Calculated properties

Compound & Space group & System & Theory & Remark & Nearest-neighbor Fe-F distance (charge state +2) [Å] & Nearest-neighbor Fe-F distance (charge state +1) [Å] \\
\hline
alpha-AlF3 & R-3c & interstitial Fe & hybrid DFT (HSE06) & this charge state isn't settled & 2.02 & 2.12 \\